Calculated properties

According to r2SCAN+rVV10, Bi2SnS4 [No. 166] has an average Bader volume of Bi of 22.6 Å^3, an average Bader volume of Sn of 21.6 Å^3 and an average Bader volume of S of 28.1 Å^3.
At the r²SCAN level, La2NiZn7 [No. 115] shows an average Bader volume of La of 22.8 Å^3, an average Bader volume of Ni of 17.1 Å^3 and an average Bader volume of Zn of 17.9 Å^3.
According to r²SCAN, La2Rh7 [No. 166] has an average Bader volume of La of 19.8 Å^3 and an average Bader volume of Rh of 17.3 Å^3.
At the r2SCAN+U level, Mg2V3O8 [No. 12] shows an average Bader volume of Mg of 5.2 Å^3, an average Bader volume of V of 6.8 Å^3 and an average Bader volume of O of 13.3 Å^3.